First-principles data

Within PBE+rVV10L, CoFeO$_3$ (R-3, #148) is found to have a near-Fermi-level density of states (DOS, window half-width ≈ 0.2 eV) of 0.810 states/eV per atom, a spin polarization near E$_F$ of 5.27 % and a largest local magnetic moment (spin contribution) of 3.279 Bohr magnetons.
AgB$_4$C$_4$Tl (P2/m, #10) was studied in PBE, where its near-Fermi-level density of states (DOS, window half-width ≈ 0.2 eV) equals 0.256 states/eV per atom.
ordered Ta$_{0.4}$Nb$_{0.6}$C (R-3m, #166) was studied in r2SCAN, where its near-Fermi-level density of states (DOS, window half-width ≈ 0.2 eV) equals 0.339 states/eV per atom.
Within LDA, S$_4$Se$_2$TaTi$_2$ (P-3m1, #164) is found to have a near-Fermi-level density of states (DOS, window half-width ≈ 0.2 eV) of 0.359 states/eV per atom.
rutile PdF2 (P42/mnm) was studied in PBEsol, where its near-Fermi-level density of states (DOS, window half-width ≈ 0.2 eV) equals 0.805 states/eV per atom.
AgInTe$_2$ (R3m, #160) (+0.8% biaxial strain in the (11-20) plane) was studied in vdW-DF-cx, where its near-Fermi-level density of states (DOS, window half-width ≈ 0.2 eV) equals 0.190 states/eV per atom, its average electron speed at the Fermi level equals 3.449 10⁵ m/s, its strain energy per atom equals 0.679 meV per atom and its average in-plane normal stress (+ tensile, − compressive) equals 0.377 GPa.
Within PBE, Ga (Cmce, #64) (+1% biaxial strain in the (100) plane) (remark: doubtful) is found to have a near-Fermi-level density of states (DOS, window half-width ≈ 0.2 eV) of 0.225 states/eV per atom.
Within r2SCAN+SOC, zinc-blende BiGa (F-43m, #216) is found to have a near-Fermi-level density of states (DOS, window half-width ≈ 0.2 eV) of 0.091 states/eV per atom.
Within PBEsol, CaCrO$_6$Y$_2$ (R-3, #148) is found to have a near-Fermi-level density of states (DOS, window half-width ≈ 0.2 eV) of 0.560 states/eV per atom, a spin polarization near E$_F$ of 100 % and a largest local magnetic moment (spin contribution) of 1.859 Bohr magnetons.
MoNbSi$_6$Ti (P2, #3) (+2.25% biaxial strain in the (001) plane) was studied in PBEsol, where its near-Fermi-level density of states (DOS, window half-width ≈ 0.2 eV) equals 0.341 states/eV per atom, its strain energy per atom equals 18.70 meV per atom and its average in-plane normal stress (+ tensile, − compressive) equals 9.444 GPa.
Within PBEsol, HfSn2 (P6222) (+1.2% biaxial strain in the (0001) plane) is found to have a near-Fermi-level density of states (DOS, window half-width ≈ 0.2 eV) of 0.419 states/eV per atom and an average in-plane normal stress (+ tensile, − compressive) of 2.675 GPa.
Within SCAN, Cu$_3$MgPdV$_3$ (P4mm, #99) (on the lattice of V3PdCu3Zn) is found to have a near-Fermi-level density of states (DOS, window half-width ≈ 0.2 eV) of 0.544 states/eV per atom.
AlCoCuHf (Pmm2, #25) (on the lattice of TiCoCuAl) was studied in PBEsol, where its near-Fermi-level density of states (DOS, window half-width ≈ 0.2 eV) equals 0.577 states/eV per atom and its average electron speed at the Fermi level equals 4.247 10⁵ m/s.
Within PBE, WTi3Si3Ge (Pm) (-1.2% biaxial strain in the (001) plane) is found to have a near-Fermi-level density of states (DOS, window half-width ≈ 0.2 eV) of 0.486 states/eV per atom, a strain energy per atom of 3.078 meV per atom and an average in-plane normal stress (+ tensile, − compressive) of -2.754 GPa.
Within PBE, ZnCuSi2 (Pmn21) is found to have a near-Fermi-level density of states (DOS, window half-width ≈ 0.2 eV) of 0.368 states/eV per atom.
AgAlCoTi (P4mm, #99) (-2.4% biaxial strain in the (001) plane) was studied in WC, where its near-Fermi-level density of states (DOS, window half-width ≈ 0.2 eV) equals 0.873 states/eV per atom, its strain energy per atom equals 6.353 meV per atom and its average in-plane normal stress (+ tensile, − compressive) equals -3.111 GPa.
Bi2MoN2O2 (P-6m2) (at 2.5 GPa) was studied in PBE, where its near-Fermi-level density of states (DOS, window half-width ≈ 0.2 eV) equals 0.434 states/eV per atom.
Within PBEsol, Ti$_5$Zr (P-6m2, #187) is found to have a near-Fermi-level density of states (DOS, window half-width ≈ 0.2 eV) of 1.013 states/eV per atom.
MgPt$_4$Sn (F-43m, #216) was studied in PBE, where its near-Fermi-level density of states (DOS, window half-width ≈ 0.2 eV) equals 0.700 states/eV per atom.
ordered ReS0.5Se1.5 (P3m1, No. 156) was studied in PBE+D3(BJ), where its near-Fermi-level density of states (DOS, window half-width ≈ 0.2 eV) equals 0.703 states/eV per atom.
NbSe$_3$TeW (P3m1, #156) (+2.25% biaxial strain in the (0001) plane) was studied in optB88-vdW, where its near-Fermi-level density of states (DOS, window half-width ≈ 0.2 eV) equals 0.572 states/eV per atom.
NbTi3Si2Ge2 (Pmmm) was studied in rSCAN, where its near-Fermi-level density of states (DOS, window half-width ≈ 0.2 eV) equals 0.540 states/eV per atom.
Within LDA, Li2NbOsS6 (R-3) (at 4 GPa) is found to have a near-Fermi-level density of states (DOS, window half-width ≈ 0.2 eV) of 0.688 states/eV per atom.
Zr5C2N3 (R-3m) (-1.2% biaxial strain in the (0001) plane) was studied in LDA, where its near-Fermi-level density of states (DOS, window half-width ≈ 0.2 eV) equals 0.252 states/eV per atom.